Q: What does DFT (PBE) give for CoAl2O4 [Fd-3m] (+1.2% biaxial strain in the (001) plane)?
A: The net magnetic moment is 0.00 μB/atom.